First-principles data

When GeSi8C (Cm) is calculated with r2SCAN meta-GGA, the lattice constant a is 19.36 Å, the b is 3.696 Å and the unit-cell parameter c is 5.234 Å. When Tl incorporated on the Sn sublattice (Tl_Sn) in monoclinic SnTi3O7 (P2_1/m) (sublattice concentration 1/4) is calculated with HSE06 hybrid DFT, the lattice constant a is 6.551 Å, the b is 3.761 Å, the unit-cell parameter c is 10.78 Å, the ⟨dNN⟩ (dopant site, 5-fold coordination) is 2.761 Å and the ΔV_atom/V_atom is 0.343 %. We ran r2SCAN meta-GGA on In incorporated on the Sn sublattice (In_Sn) in orthorhombic KSn2I5 (Fmmm) (sublattice concentration 1/8) (remark: doubtful: the cells may differ in a second way, such as a distortion that only some of them made, so their differences needn't come from the stated change) and found that its lattice constant a is 12.84 Å and its b is 12.75 Å. When As incorporated on the Te sublattice (As_Te) (site 2 of 3) in hexagonal MoTe2 (molybdenum ditelluride) (P-6m2) (As doping level: 4.17%) is calculated with r²SCAN+rVV10, the lattice constant a is 3.534 Å, the unit-cell parameter c is 21.88 Å, the ⟨dNN⟩ (dopant site, 3-fold coordination) is 2.518 Å and the ΔV_atom/V_atom is -0.992 %. We ran r2SCAN meta-GGA on Re incorporated on the Fe sublattice (Re_Fe) in cubic Be4FeSi (F-43m) (Re doping level: 12.5%) and found that its lattice constant a is 5.846 Å, its ⟨dNN⟩ (dopant site, 16-fold coordination) is 2.480 Å and its ΔV_atom/V_atom is 1.887 %. When Y2FeIrGa4 (Amm2) is calculated with r2SCAN meta-GGA (remark: not the ground state), the lattice constant a is 6.647 Å, the b is 4.230 Å, the unit-cell parameter c is 10.27 Å, the ρ is 8.107 g/cm^3, the average nearest-neighbor distance is 2.659 Å and the shortest interatomic distance is 2.550 Å. When Ga incorporated on the Ti sublattice (Ga_Ti) in tetragonal magnesium orthotitanate (sublattice concentration 1/4) is calculated with r2SCAN meta-GGA, the lattice constant a is 5.960 Å, the unit-cell parameter c is 8.435 Å, the ⟨dNN⟩ (dopant site, 6-fold coordination) is 1.995 Å and the ΔV_atom/V_atom is 0.051 %. We ran r2SCAN meta-GGA on hexagonal Mg2Ni3In3 (P6_3/mcm) and found that its lattice constant a is 7.493 Å and its unit-cell parameter c is 5.473 Å. When Si substituting for Ga in InGaTe3 (P21/c) (1 in 8) is calculated with r2SCAN meta-GGA, the lattice constant a is 7.547 Å, the b is 8.170 Å, the unit-cell parameter c is 13.42 Å, the ⟨dNN⟩ (dopant site, 4-fold coordination) is 2.550 Å and the ΔV_atom/V_atom is -0.577 %. When Ge incorporated on the Tl sublattice (Ge_Tl) in trigonal Pd2TlSe3 (P-3m1) (sublattice concentration 1/6) is calculated with r2SCAN meta-GGA, the lattice constant a is 7.424 Å, the unit-cell parameter c is 5.892 Å, the ⟨dNN⟩ (dopant site, 6-fold coordination) is 2.943 Å and the ΔV_atom/V_atom is -1.118 %. We ran r2SCAN meta-GGA on Ge incorporated on the Al sublattice (Ge_Al) (11-fold site) in cubic Fe5Al8 (I-43m) (sublattice concentration 1/16) and found that its lattice constant a is 8.789 Å, its ⟨dNN⟩ (dopant site, 11-fold coordination) is 2.650 Å and its ΔV_atom/V_atom is 0.428 %. We ran GGA-PBEsol on tetragonal ordered PbSe0.5S0.5 (P4/mmm) (+0.75% biaxial strain in the (001) plane) and found that its lattice constant a is 4.281 Å and its unit-cell parameter c is 5.995 Å. When Ir incorporated on the Ag sublattice (Ir_Ag) in chalcopyrite silver aluminum telluride (sublattice concentration 1/10) is calculated with r2SCAN meta-GGA, the lattice constant a is 6.394 Å, the unit-cell parameter c is 11.86 Å, the ⟨dNN⟩ (dopant site, 4-fold coordination) is 2.589 Å and the ΔV_atom/V_atom is -1.330 %. We ran r2SCAN meta-GGA on trigonal HfPdNiAl (P-3m1) and found that its lattice constant a is 4.152 Å, its unit-cell parameter c is 8.330 Å, its ρ is 9.897 g/cm^3, its average nearest-neighbor distance is 2.527 Å and its shortest interatomic distance is 2.485 Å. We ran r2SCAN meta-GGA on Li incorporated on the Mg sublattice (Li_Mg) (13-fold site) in monoclinic Mg4CuIn (C2/c) (sublattice concentration 1/16) and found that its lattice constant a is 7.996 Å, its b is 12.54 Å, its unit-cell parameter c is 5.214 Å, its ⟨dNN⟩ (dopant site, 13-fold coordination) is 3.147 Å and its ΔV_atom/V_atom is -0.468 %. When monoclinic Co2AgSn4 (C2/m) is calculated with r2SCAN meta-GGA (remark: doubtful: the k-mesh, or the interpolation on it, may be too coarse), the lattice constant a is 7.256 Å and the b is 4.164 Å. We ran r2SCAN meta-GGA on Y2NiGe3 (P6/mmm) and found that its lattice constant a is 8.151 Å and its unit-cell parameter c is 4.085 Å. We ran r2SCAN meta-GGA on Ta5Rh4Pt (P4/mmm) and found that its lattice constant a is 2.842 Å, its unit-cell parameter c is 19.46 Å, its ρ is 15.97 g/cm^3, its average nearest-neighbor distance is 2.783 Å and its shortest interatomic distance is 2.773 Å. When BaLaPd2Ga2 (P-3m1) is calculated with GGA-PBEsol, the lattice constant a is 4.498 Å, the unit-cell parameter c is 8.167 Å, the ρ is 7.295 g/cm^3, the average nearest-neighbor distance is 2.827 Å and the shortest interatomic distance is 2.598 Å. When Pd substituting for Ir in IrRhNi2 (I-4m2) (1 in 9) is calculated with r2SCAN meta-GGA, the lattice constant a is 3.623 Å, the unit-cell parameter c is 7.476 Å, the ⟨dNN⟩ (dopant site, 12-fold coordination) is 2.614 Å and the ΔV_atom/V_atom is 0.201 %. When orthorhombic MgZrPd2 (Cmcm) is calculated with r2SCAN meta-GGA, the lattice constant a is 4.392 Å, the b is 7.600 Å, the unit-cell parameter c is 8.564 Å, the ρ is 7.630 g/cm^3, the average nearest-neighbor distance is 2.706 Å and the average distance d_avg from Pd to the 11 nearest atoms is 2.830 Å. We ran r2SCAN meta-GGA on monoclinic ordered Hg0.2Cd0.8S0.4Se0.6 (Cm) and found that its lattice constant a is 7.405 Å, its b is 4.280 Å, its unit-cell parameter c is 17.61 Å, its ρ is 5.715 g/cm^3, its average nearest-neighbor distance is 2.599 Å and its average distance d_avg from Cd to the 4 nearest atoms is 2.620 Å. When orthorhombic ZrSnTe4 (Imma) is calculated with r2SCAN meta-GGA, the lattice constant a is 7.977 Å, the b is 8.312 Å, the unit-cell parameter c is 12.15 Å, the ρ is 5.939 g/cm^3, the average nearest-neighbor distance is 2.926 Å and the shortest interatomic distance is 2.903 Å. We ran r2SCAN meta-GGA on tetragonal CrSnO4 (I-4m2) and found that its lattice constant a is 3.795 Å, its unit-cell parameter c is 10.07 Å, its ρ is 5.375 g/cm^3, its average nearest-neighbor distance is 1.941 Å and its shortest interatomic distance is 1.931 Å. When substitutional As (As_Nb) in Nb (niobium) (As doping level: 3.12%) is calculated with r2SCAN meta-GGA, the lattice constant a is 3.295 Å, the ⟨dNN⟩ (dopant site, 8-fold coordination) is 2.844 Å and the ΔV_atom/V_atom is -0.609 %. When Pt incorporated on the Ni sublattice (Pt_Ni) in cubic CeNi2 (Fd-3m) (sublattice concentration 1/16) is calculated with r2SCAN meta-GGA, the lattice constant a is 7.164 Å, the ⟨dNN⟩ (dopant site, 6-fold coordination) is 2.583 Å and the ΔV_atom/V_atom is 1.904 %. We ran r2SCAN meta-GGA on Sc incorporated on the Zr sublattice (Sc_Zr) in orthorhombic Cs2Cu2ZrTe4 (C222) (sublattice concentration 1/4) and found that its lattice constant a is 6.319 Å, its b is 15.37 Å, its unit-cell parameter c is 6.325 Å, its ⟨dNN⟩ (dopant site, 4-fold coordination) is 2.748 Å and its ΔV_atom/V_atom is -0.171 %. We ran rVV10 on Sb substituting for Ge (site 3 of 3) in Ge3Bi2Te6 (P1) (1 in 9) and found that its lattice constant a is 4.383 Å, its b is 4.382 Å, its unit-cell parameter c is 21.77 Å, its ⟨dNN⟩ (dopant site, 3-fold coordination) is 3.008 Å and its ΔV_atom/V_atom is 0.721 %. We ran r²SCAN+D3(BJ) on N incorporated on the O sublattice (N_O) in orthorhombic OsOCl2 (Immm) (sublattice concentration 1/9) and found that its lattice constant a is 3.593 Å, its b is 3.687 Å, its unit-cell parameter c is 11.12 Å, its ⟨dNN⟩ (dopant site, 2-fold coordination) is 1.780 Å and its ΔV_atom/V_atom is 0.065 %. We ran GGA-PBEsol on Zn2GeTe4 (C2) and found that its lattice constant a is 8.302 Å, its b is 11.70 Å, its unit-cell parameter c is 5.871 Å, its ρ is 5.872 g/cm^3, its average nearest-neighbor distance is 2.620 Å and its average distance d_avg from Zn to the 4 nearest atoms is 2.640 Å. When tetragonal ScTe (scandium monotelluride) (P4/nmm) is calculated with r2SCAN meta-GGA, the lattice constant a is 4.028 Å and the unit-cell parameter c is 6.301 Å. When P incorporated on the Te sublattice (P_Te) (site 2 of 2) in monoclinic Cu2CdSnSTe3 (Cm) (sublattice concentration 1/12) is calculated with r2SCAN meta-GGA, the lattice constant a is 8.505 Å, the b is 8.559 Å, the unit-cell parameter c is 7.288 Å, the ⟨dNN⟩ (dopant site, 4-fold coordination) is 2.377 Å and the ΔV_atom/V_atom is -2.244 %.